First-principles data

When AsGdO6Ti in P312 is calculated with r2SCAN+U (remark: the magnetic order is undecided), the total magnetic moment per atom is 0.78 μB/atom.
When Cl3GaI4Tc in P21/m is calculated with r2SCAN+rVV10, the calculated density is 4.52 g/cm3, the energy above the lowest-energy combination of other phases is 47 meV/atom and the E_coh per atom is 2.83 eV/atom.
We ran r2SCAN on Be4Ni3 in P42/mnm and found that its formation energy from the elements is -0.08 eV/atom.
We ran r2SCAN on B3HfRe6 in P63mc and found that its calculated density is 17.78 g/cm3, its energy above the lowest-energy combination of other phases is 91 meV/atom, its E_coh per atom is 7.35 eV/atom and its density of states at the Fermi level is 0.47 per eV per atom.
We ran r2SCAN+U on K3NiO5Se in P-1 and found that its formation energy from the elements is -1.44 eV/atom.
When Fe2S3 in Imm2 is calculated with r2SCAN, the largest site-resolved magnetic moment is 3.31 μB, the magnetization is 0.00 T and the energy of the lowest non-ferromagnetic order relative to the ferromagnetic state is -582.8 meV per magnetic atom.
When Cd2LuO6Ta in R3 is calculated with r2SCANh, the computed energy gap is 4.29 eV.
When BaC4 in Cmcm is calculated with r2SCAN, the average volume per atom is 15.1 Å³ per atom.
We ran r2SCAN+rVV10 on RuOF3 in Immm and found that its average volume per atom is 11.5 Å³ per atom.
When FeV2O4 in Fd-3m is calculated with PBE, the total magnetic moment per atom is 0.00 μB/atom. In experiments on it, the saturation moment per atom is 0.151 μB (spinel).
We ran r2SCAN+rVV10 on I8PtSn in C2 and found that its formation energy from the elements is -0.24 eV/atom.
We ran HSE06 on LuAgTe2 in P-421m and found that its computed energy gap is 1.42 eV.